Computed values

Q: What does HSE give for AgIn$_3$Sb$_2$Te$_2$ (No. 115)?
A: The calculated band gap E$_g$ is 0.44 eV.

Q: What does HLE17 give for MgSe$_2$Zn (No. 156)?
A: The hole effective mass (harmonic mean over directions) is 0.510 m_e.

Q: What does LDA give for Sc$_3$Zr (No. 123)?
A: The elastic stiffness coefficient c$_{13}$ is 55.53 GPa, the elastic stiffness coefficient c$_{33}$ is 92.97 GPa, the elastic stiffness coefficient c$_{44}$ is 44.21 GPa, the ν$_H$ is 0.300, the aggregate compressional wave velocity V$_P$ is 5.079 km/s and the shear sound speed (polycrystalline) is 2.717 km/s.

Task: estimate the HSE result for In8P7As (R3m).
Answer: calculated minimum direct energy gap 1.077 eV